With DFT-HSE06, we obtain for the F_{i}-F_{i} associate in c-In2O3 (charge -1, spin 1/2, about C1 symmetry, nucleus: In with 6 O at 2.11 to 2.24 Å, 4.64 Å from the atom with the most spin) (remark: the isotropic part lacks core polarization) an isotropic hyperfine coupling constant a_iso for ¹¹⁵In of -15.8 MHz and a b(¹¹⁵In) (A∥ = a + 2b) of 1.08 MHz.
Calculations on the V_{Ga} defect in InGaZnO4 [No. 10] (Ga and Zn ordered in rows, charge 0, spin 1/2, about C1 symmetry, nucleus: In with 6 O at 2.15 to 2.22 Å, 3.88 Å from the atom with the most spin) with r2SCAN on HSE06 geometries (remark: the state is in doubt; the isotropic part lacks core polarization) yield an isotropic hyperfine coupling constant a_iso for ¹¹⁵In of -3.98 MHz and a b(¹¹⁵In) (A∥ = a + 2b) of 0.36 MHz.